First-principles data

transition-state theory on rev-vdW-DF2//r2SCAN+rVV10 predicts that the reaction Mo(MeCp)(CO)2(NO) → Mo(MeCp)(CO)(NO)* + CO (Mo(MeCp)(CO)2(NO) = dicarbonyl(methylcyclopentadienyl)(nitrosyl)molybdenum) on β-Si$_{3}$N$_{4}$(0001) with 6.0 OH/nm² and 6.0 NH/nm² (10 Pa gas pressure, 1.50 nm² cell) (remark: this method missed its lab check on sticking probabilities; a lower path may exist; the slab has a lower form; with estimated vibrations) has a log10[k(250 °C)/s⁻¹] for the adsorbed precursor state reacting of -2.4. transition-state theory on ωB97M-V//r2SCAN+rVV10 gives the reaction Mo(CO)6 → Mo(CO)5* + CO at a full inhibitor layer of 2,2,6,6-tetramethyl-3,5-heptanedione (enol) (bound by Hthd + OH* → C11H19O2* + H2O; 1.8 per nm²) on amorphous Al$_{2}$O$_{3}$ surface with an OH density of 7.2 nm⁻² (10 Pa gas pressure, 1.11 nm² cell) (remark: not checked against measurements; a structure isn't fully relaxed; from a constrained structure, not a true saddle; one patch of a glass that a learned potential made; the slab has a lower form; with estimated vibrations) a log10[k(250 °C)/s⁻¹] for the adsorbed precursor state reacting of -32.9. transition-state theory on HSE06-D3(BJ)//r2SCAN+rVV10 predicts that the reaction Mo(NtBu)2(NMe2)* + H2 → MoH(NtBu)(NHtBu)(NMe2)* on methylated amorphous SiO2 (a model of SiOCH), with 2.8 Si-CH3 and 1.4 OH per nm², carrying the product of O-H* + Mo(NtBu)2(NMe2)2 → O-Mo(NtBu)2(NMe2)* + HNMe2 (10 Pa gas pressure, 1.45 nm² cell) (remark: not checked against measurements; one patch of a glass that a learned potential made; the reference surface relaxed to a lower form; the slab may have a lower form; with estimated vibrations) has a log10[k(250 °C)/s⁻¹] for the adsorbed precursor state reacting of -4.0. transition-state theory on ωB97M-V//r2SCAN+rVV10 gives the reaction SiMe3(NEt2) → SiMe3* + NEt2* (SiMe3(NEt2) = (diethylamino)trimethylsilane) on amorphous HfO2 with 6.7 OH per nm² (1.19 nm² cell, gas at 10 Pa) (remark: r2SCAN+rVV10 missed its lab check on sticking probabilities; one patch of a glass that a learned potential made; with estimated vibrations) a log10[k(250 °C)/s⁻¹] for the adsorbed precursor state reacting of -4.3.